Computed values

Q: What does HSE give for Se substituting for Te (next to 2 Cd and 2 Mg) in ordered Mg0.75Cd0.25Te in P-4m2, no. 115 (sublattice concentration 1/16) (remark: doubtful: it includes the strain energy of another functional's geometry)?
A: The substitution energy E_sub is -0.46 eV.

Q: What does PET-MAD-S 1.6+D3(BJ) (machine-learned potential) give for Ge substituting for P (site 4 of 6) in Ga7P6As in Cm (1 in 12)?
A: The substitution energy E_sub is 1.61 eV.

Task: estimate the DFT-LDA result for Cr substituting for Mo in D019 MoIr3 (sublattice concentration 1/6) (remark: doubtful: it includes the strain energy of another functional's geometry).
Answer: substitution energy E_sub 0.71 eV

Q: What does AM05 give for Sb substituting for Si (site 1 of 2) in SrCaAuSi3 in Fmmm (1 in 12) (remark: doubtful: it includes the strain energy of another functional's geometry)?
A: The substitution energy E_sub is 0.64 eV.

Task: estimate the r²SCAN result for Se substituting for N (next to 3 Hf and 3 Zr) in Hf3Zr4TiN8 in R-3m, no. 166 (sublattice concentration 1/16) (remark: doubtful).
Answer: substitution energy E_sub 5.06 eV

Task: estimate the revTPSS result for Hf substituting for Y in YInSe2 in R-3m, no. 166 (sublattice concentration 1/7) (remark: doubtful: it includes the strain energy of another functional's geometry).
Answer: substitution energy E_sub 2.37 eV

Q: What does optB86b-vdW give for Ge substituting for Mg in post-perovskite MgSiO3 (sublattice concentration 1/6) (remark: doubtful: it includes the strain energy of another functional's geometry)?
A: The substitution energy E_sub is 4.96 eV.

Q: What does GGA-PBEsol give for In substituting for Cu in La2Cu2O5 in Pbam, no. 55 (sublattice concentration 1/8)?
A: The substitution energy E_sub is -0.59 eV.